{"formula": "SrAl2Se4", "sg": "C2/c", "xc": "r²SCAN", "net moment [μB/atom]": 0.00}
{"formula": "YMnNi₄", "sg": "F4̄3m", "xc": "r²SCAN", "net moment [μB/atom]": 0.94}
{"formula": "CaAl₂O₄", "sg": "P2₁/m", "xc": "r2SCAN+rVV10", "net moment [μB/atom]": 0.00}
{"formula": "SnGe3Te4", "sg": "Pm-3m", "xc": "r2SCAN+rVV10", "net moment [μB/atom]": 0.00}
{"formula": "Cs₆OCl₄", "sg": "R3̄c", "xc": "HSE06", "net moment [μB/atom]": 0.00}
{"formula": "Li3AgSe2", "sg": "Ibam", "xc": "r²SCAN", "net moment [μB/atom]": 0.00}
{"formula": "Hf3SiO8", "sg": "P-43m", "xc": "r²SCAN", "net moment [μB/atom]": 0.00}
{"formula": "Fe4Al3Ge", "sg": "Pmmm", "xc": "r²SCAN", "net moment [μB/atom]": 0.00}
{"formula": "Rb₂ZrTe₃", "sg": "P2₁/c", "xc": "r2SCAN+rVV10", "net moment [μB/atom]": 0.00}
{"formula": "BaPtH6", "sg": "R-3m", "xc": "r²SCAN", "net moment [μB/atom]": 0.00}
{"formula": "Mn2FeAsO6", "sg": "P21/c", "xc": "r²SCAN", "net moment [μB/atom]": 0.50}
{"formula": "ZrTiCo", "sg": "Imma", "xc": "r²SCAN", "remark": "the magnetic order is undecided", "net moment [μB/atom]": 0.00}